DFT results

1. CsVS3, (100) film, about 10 Å thick (on the ordered crystal's own axes), with Se for the outermost S: HSE06 hybrid DFT electron affinity (EA) 3.8 eV